Calculated properties

Calculations on Fe2Se3 (R-3c, rhombohedral) with r2SCAN meta-GGA yield a mean altermagnetic splitting of 0.097 eV and a lead of the best altermagnetic order over the best other of 143.7 meV per magnetic atom.
Calculations on Cu3BeO4 (P42/mmc, tetragonal) with r²SCAN+U yield a mean altermagnetic splitting of 0.409 eV.